[r2SCAN molecular dynamics] a-SiO2 with OH (reconstructed), recoil ejection of Si(OH) from the surface, one run with Si(OH) recoiling as a unit at an initial 25.65 eV along the outward normal, bound to the surface by 3 Si–O bonds, its Si starting 1.69 Å below the uppermost atom, 1.45 nm² supercell at 0 K (remark: a learned potential made the glass): change in Si(OH) height from 0 to 5.13 fs = 0.53 Å, change in Si(OH) height from 0 to 10.38 fs = 1.01 Å, change in Si(OH) height from 0 to 17.06 fs = 1.54 Å, change in Si(OH) height from 0 to 24.55 fs = 2.04 Å, change in Si(OH) height from 0 to 33.16 fs = 2.53 Å, change in Si(OH) height from 0 to 43.54 fs = 3.05 Å